Simulation summary

Crystal  System  Method  Remark  Result
C interstitial at the Σ11 (113)/[1-10] symmetric tilt GB in CoSi2 (fluorite structure)  most favorable segregation site, 1 solute per 0.94 nm²  DFT (r2SCAN)  -  shortest C-Si distance from the solute 1.88 Å; shortest C-Co distance from the solute 2.09 Å; Bader charge of the C solute -2.32 e; Voronoi volume of the C solute 10.6 Å³
interstitial C at the coincidence interface of Pnma NiSi(010) with Ta-terminated WC-type TaN(0001)  lowest-energy site, one solute atom per 1.42 nm², 5:19 surface unit cell match, twist angle 7.4°, TaN strain 3.5% and -3%  DFT (r2SCAN)  an idealized interface, with no sites tried inside the TaN  shortest C-Si distance from the solute 1.88 Å; shortest C-Ni distance from the solute 1.88 Å; shortest C-Ta distance from the solute 2.08 Å; Bader charge of the C solute -1.90 e; Voronoi volume of the C solute 9.4 Å³
C on the Si site at the (112)[1-10] symmetric tilt grain boundary in C11b WSi2  most favorable segregation site, 1 solute per 0.82 nm²  DFT (r2SCAN)  -  shortest C-Si distance from the solute 1.99 Å; shortest C-W distance from the solute 2.12 Å; Voronoi volume of the C solute 12.5 Å³
interstitial carbon at the commensurate interface between C54-phase TiSi2(001) and titanium-terminated TiN(111)  most stable site, one solute atom per 1.38 nm², matched at 7:19 surface cells, rotated by 4.2°, TiN strained by -3.1% and -3.6%, with a the shortest axis and c the longest  DFT (r2SCAN)  an idealized interface, with no sites tried inside the TiN; may not be fully relaxed; the host has moments that may be an artifact; the interface was relaxed in a higher electronic state  shortest C-Si distance from the solute 1.86 Å; shortest C-Ti distance from the solute 2.11 Å; Bader charge of the C solute -2.61 e; Voronoi volume of the C solute 9.3 Å³
interstitial carbon at the (110) twin boundary in NiSi (MnP structure type)  most favorable segregation site, 1 solute per 0.68 nm²  DFT (r2SCAN)  -  shortest C-Si distance from the solute 1.84 Å; shortest C-Ni distance from the solute 1.96 Å; Bader charge of the C solute -2.33 e; Voronoi volume of the C solute 8.3 Å³